First-principles data

[rev-vdW-DF2] tetragonal Rb2TaSI5 in I4mm: formation enthalpy = -1.31 eV atom⁻¹
[RPA@r²SCAN] monoclinic CsK2H6N3 in Cm: formation enthalpy = -0.33 eV atom⁻¹
[PET-MAD-S 1.6 (machine-learned potential)] monoclinic ZnCd3Te3S in Cm: formation enthalpy = -0.63 eV atom⁻¹
[SevenNet-l3i5 (machine-learned potential)] Li2SnGeS4 in Cm: formation enthalpy = -0.78 eV atom⁻¹
[r²SCAN+D3(BJ)-ATM] monoclinic CsRb2KAu2Bi2 in Pm (remark: doubtful: it includes the strain energy of another functional's geometry): formation enthalpy = -0.52 eV atom⁻¹
[HSE] CrMo4 in R-3m: formation enthalpy = 0.27 eV atom⁻¹
[GGA-PBEsol] orthorhombic MnLi5 in Cmmm (remark: not the ground state): formation enthalpy = 0.27 eV atom⁻¹
[GGA-PBEsol] Sr2AgAs in Fm-3m: formation enthalpy = -0.71 eV atom⁻¹